Computed values

An As-on-O substitution in cuprite (Cu2O) was studied in G0W0@r²SCAN + r²SCAN relaxation energies (remark: spin-orbit coupling matters here, and is left out; the carriers probably lie mostly on the host's atoms; not converged with the cell's size; not checked against measurements), where its trap level Et − Ev (0/-) equals 0.89 eV. Within HSE, substitutional Zn in Ge (remark: a further charge may be stable; this method missed its lab check) is found to have a q_max (stable charge states) of 0.00 e and a minimum stable charge q_min of -2 e. Ti adatom on a freestanding 2H-MoS2 monolayer was studied in dielectric-dependent range-separated hybrid r²SCAN, where its preferred charge state when the Fermi level lies at the middle of the band gap equals 0.00 e, its upper end of the range of stable charges equals 2 e and its most negative thermodynamically stable charge equals 0.00 e. Within r²SCAN+rVV10 with HSE06 band edges, an interstitial P atom in t-Te (remark: a lower state may be missing; a further charge may be stable; this method missed its lab check) is found to have a minimum stable charge q_min of -1 e. Within PBE0-D3(BJ)//ωB97X-D3(BJ), the gas-phase dissociation WF5(OiPr) → WF4(OiPr) + F (remark: not checked against measurements) is found to have a bond cleavage energy at 0 K of 4.92 eV. The reaction N-H* + ZrCl4 → N-ZrCl3* + HCl (first ligand exchange) on NH2/NH-terminated β-Si3N4(0001) (6.0 NH2 nm⁻², 6.0 NH nm⁻²) (surface supercell of 1.50 nm²) was studied in HSE06-D3(BJ)//r²SCAN+rVV10 (remark: not checked against measurements; other bonds change too), where its pre-reaction adsorption energy, negative when bound equals -1.81 eV. the gas-phase oxidative addition CuCl + H2 → CuH2Cl was studied in CCSD(T)//ωB97X-D3(BJ) (remark: the same calculation in ωB97M-V missed its lab check on activation energies; a large T1 diagnostic; its basis overbinds saddles with such heavy atoms, so the barrier is probably too low), where its activation enthalpy ΔH‡ at 298 K for the triplet pathway from isolated reactants equals 328.9 kJ/mol. Aluminum–titanium divacancy in Al2Ti (space group Cmmm) (cell chosen so that a < b) was studied in r²SCAN (remark: this method missed its lab check on diffusion in compounds; a lower path may exist; uses lower magnetic states in which it wasn't relaxed), where its Ea of diffusion along [001], formation energy included, stoichiometric material at 300 °C equals 4.86 eV.